First-principles data

1. InGa2AsP2 (space group P4mm): r2SCAN meta-GGA (remark: doubtful: it includes the strain energy of another functional's geometry) E_mix (ref. In₃AsP₂ and Ga₃AsP₂, both P4mm) 23.60 meV/atom